Calculated properties

DFT-r2SCAN predicts that Mo at the Σ5 (310)[001] symmetric tilt grain boundary in fcc Cu (solute in place of Cu, solute density per area 1.24 nm⁻²) has a d_min(Mo-Cu) of 2.65 Å, a q_Bader(Mo solute) of 0.68 e and a grain boundary expansion relative to the clean boundary, measured along the boundary normal of 0.04 Å.